Ni7HgBa8F32 (P1, No. 1)
functional: r2SCAN+U
remark: the magnetic order is undecided
largest local moment: 1.73 μB
saturation magnetic polarisation J_s: 0.03 T
min(E_non-FM) − E_FM: -24 meV per magnetic atom

RaCu2GeS4 (P3121)
functional: DFT-HSE06
heat of formation: -0.93 eV/atom

Rb3GaSb2 (Ibam), interstitial H
functional: r2SCAN+rVV10, against HSE06's band edges
depth of the deepest CTL from the closest band edge: 0.50 eV
donor ionization energy: 0.50 eV
acceptor ionization energy: 0.58 eV
E_f(H_i⁺, E_F = E_VBM): 0.71 eV

BaNa5I7 (Cmcm, No. 63)
functional: r2SCAN+rVV10
bulk modulus K: 19 GPa

Cu2ZnSnTe2Se2 (C2)
functional: r2SCANh
magnetization M: 0.00 μ_B/atom

CrSi2-type TaGe2, spin polarization neglected
functional: DFT-r2SCAN
heat of formation: -0.20 eV/atom

NiTaP (Pnma, No. 62), (013) surface, spin polarization neglected
functional: DFT-r2SCAN
work function: 4.38 eV

GaSr2 (Pnma, No. 62), (102) surface
functional: r2SCAN+rVV10
γ_surf: 0.53 J/m²